DFT results

When a 2D sheet of monoclinic Hf3PtS4Te4 [No. 10] (2-layer slab) is calculated with rVV10, the electronic density of states near the Fermi level (within about 0.2 eV) is 0.311 states/eV per atom.